Simulation summary

Compound	Space group	System	Method	Result
Ca$_2$SF$_2$	P$\bar{3}$m1, No. 164	temperature: 300	PET-MAD, anharmonic (SCPH), on a structure that the potential relaxed and DFT didn't	lowest static phonon frequency in the supercell at 300 K (SCPH, machine-learned potential) 51 cm⁻¹; SCPH static frequency of the lowest cell-doubling phonon at 300 K with an MLIP 91 cm⁻¹; anharmonicity measure σ^A at 300 K (SCPH, MLIP) 0.27; vibrational free energy at 300 K from SCPH with a machine-learned potential 7.0 meV per atom; temperature above which the structure is dynamically stable by SCPH with a machine-learning interatomic potential 0.0 K
vacancy-ordered double perovskite Cs$_2$TeI$_6$	-	temperature: 300	PET-OMAD, anharmonic (SCPH) (on a structure that the potential relaxed and DFT didn't)	lowest static phonon frequency in the supercell at 300 K (SCPH, machine-learned potential) 14 cm⁻¹; SCPH static frequency of the lowest cell-doubling phonon at 300 K with an MLIP 15 cm⁻¹; anharmonicity measure σ^A at 300 K (SCPH, MLIP) 0.36; vibrational free energy at 300 K from SCPH with a machine-learned potential -111.2 meV per atom; temperature above which the structure is dynamically stable by SCPH with a machine-learning interatomic potential 0.0 K
GaAlTeO6	P42nm	temperature: 300	PET-OMAD, anharmonic (SCPH), on a structure that the potential relaxed and DFT didn't	lowest static phonon frequency in the supercell at 300 K (SCPH, machine-learned potential) 76 cm⁻¹; SCPH static frequency of the lowest cell-doubling phonon at 300 K with an MLIP 76 cm⁻¹; static SCPH frequency of the lowest zone-center optical mode (when polar) at 300 K using an MLIP 120 cm⁻¹; anharmonicity measure σ^A at 300 K (SCPH, MLIP) 0.19; vibrational free energy at 300 K from SCPH with a machine-learned potential 57.9 meV per atom; temperature above which the structure is dynamically stable by SCPH with a machine-learning interatomic potential 0.0 K
Zn$_2$Ir$_4$ReLi	P$\bar{6}$m2, No. 187	temperature: 300	PET-OMAD, anharmonic (SCPH), on a structure that the potential relaxed and DFT didn't	lowest static phonon frequency in the supercell at 300 K (SCPH, machine-learned potential) 13 cm⁻¹; SCPH static frequency of the lowest cell-doubling phonon at 300 K with an MLIP 13 cm⁻¹; anharmonicity measure σ^A at 300 K (SCPH, MLIP) 0.20; vibrational free energy at 300 K from SCPH with a machine-learned potential -22.8 meV per atom; temperature above which the structure is dynamically stable by SCPH with a machine-learning interatomic potential 0.0 K
ZnGeN2	Pna21	temperature: 300	PET-MAD, anharmonic (SCPH), on a structure that the potential relaxed and DFT didn't	lowest static phonon frequency in the supercell at 300 K (SCPH, machine-learned potential) 95 cm⁻¹; SCPH static frequency of the lowest cell-doubling phonon at 300 K with an MLIP 95 cm⁻¹; lattice anharmonicity σ for thermal plus zero-point displacements at 300 K by SCPH with a machine-learning force field 0.19; vibrational free energy at 300 K from SCPH with a machine-learned potential 54.1 meV per atom; temperature above which the structure is dynamically stable by SCPH with a machine-learning interatomic potential 0.0 K; degree of anharmonicity σ at 300 K from SCPH with a machine-learning interatomic potential, neglecting zero-point vibrations 0.16
rhombohedral AgBiSe2	R-3m	temperature: 300	PET-OMAD, anharmonic (SCPH) (on a structure that the potential relaxed and DFT didn't)	lowest static phonon frequency in the supercell at 300 K (SCPH, machine-learned potential) 17 cm⁻¹; SCPH static frequency of the lowest cell-doubling phonon at 300 K with an MLIP 21 cm⁻¹; static SCPH frequency of the lowest zone-center optical mode (when polar) at 300 K using an MLIP 64 cm⁻¹; anharmonicity measure σ^A at 300 K (SCPH, MLIP) 0.39; vibrational free energy at 300 K from SCPH with a machine-learned potential -71.1 meV per atom; temperature above which the structure is dynamically stable by SCPH with a machine-learning interatomic potential 0.0 K
elpasolite LaNaCs$_2$Cl$_6$	-	temperature: 300	PET-OMat, anharmonic (SCPH) (on a structure that the potential relaxed and DFT didn't)	lowest static phonon frequency in the supercell at 300 K (SCPH, machine-learned potential) -8 cm⁻¹; SCPH static frequency of the lowest cell-doubling phonon at 300 K with an MLIP -7 cm⁻¹; anharmonicity measure σ^A at 300 K (SCPH, MLIP) 0.42; vibrational free energy at 300 K from SCPH with a machine-learned potential -77.2 meV per atom; temperature above which the structure is dynamically stable by SCPH with a machine-learning interatomic potential 340 K
Ba$_4$N$_2$IF	R$\bar{3}$m, No. 166	temperature: 300	PET-OMAD, anharmonic (SCPH) (on a structure that the potential relaxed and DFT didn't)	lowest static phonon frequency in the supercell at 300 K (SCPH, machine-learned potential) 16 cm⁻¹; SCPH static frequency of the lowest cell-doubling phonon at 300 K with an MLIP 16 cm⁻¹; anharmonicity measure σ^A at 300 K (SCPH, MLIP) 0.40; vibrational free energy at 300 K from SCPH with a machine-learned potential -51.1 meV per atom; temperature above which the structure is dynamically stable by SCPH with a machine-learning interatomic potential 0.0 K